Simulation summary

With RPBE//r2SCAN+rVV10, we obtain for the etch step (*Si)Si(OH)3 + HF(g) → *SiH + SiF(OH)3(g) (HF breaking the last Si-Si back bond) on slab of Si(111) whose top-layer atoms are each capped with one H (in-plane cell area of 1.15 nm²) (remark: not checked against measurements) an adsorption energy before reaction (negative if bound) of -0.28 eV, a reaction energy (from the separated reactants to the separated products) of -1.51 eV, a reaction energy (from the separated reactants to the adsorbed products, before desorption) of -1.36 eV and a desorption energy of the gaseous product of -0.14 eV.
Calculations on the reaction O-Zr(NMe2)3* + NH3 → O-Zr(NH2)(NMe2)2* + HNMe2 (co-reactant's ligand exchange; following O-H* + Zr(NMe2)4 → O-Zr(NMe2)3* + HNMe2; the grafted Zr is bonded to one O and one OH of the surface) on α-cristobalite SiO2(101) with 4.9 single silanols per nm² (1.63 nm² cell) with HSE06-D3(BJ)//r2SCAN+rVV10 (remark: not checked against measurements) yield an adsorption energy before reaction (negative if bound) of -0.64 eV and a reaction energy (from the separated reactants to the separated products, at the best site found) of -0.04 eV.
Calculations on the reaction Si2H6(g) → Si2H5* + H* (dissociative adsorption; Si2H5 goes to the Ge atom and H to the Si atom) at two neighbouring rebonded atoms at a step's foot (bare Si and bare Ge) on otherwise H-covered Si(001)-2×1 with rebonded SB steps (4.73 nm² cell) with rev-vdW-DF2//r2SCAN+rVV10 (remark: not checked against measurements) yield an adsorption energy before reaction (negative if bound) of -0.71 eV and a reaction energy (from the separated reactants to the product) of -2.37 eV.
With RPBE//r2SCAN+rVV10, we obtain for the etch step (*NH)2(*O)SiF + H2O(g) → (*NH)(*O)SiF(OH) + *NH2 (H2O breaking the Si-N back bond) on a-Si$_{2}$N$_{2}$O with coverages of 1.7 nm⁻² for NH$_{2}$, 3.4 nm⁻² for OH and 3.4 nm⁻² for NH (at the Si initially coordinated to one F (1.59 Å), one O (1.64 Å) and two N (1.69, 1.71 Å), cleavage of its 1.71 Å bond, 1.18 nm² surface cell) (remark: not checked against measurements; one patch of a glass that a learned potential made; one site of one small amorphous model; the surface is metastable, as it has a lower form) an adsorption energy before reaction (negative if bound) of -0.06 eV.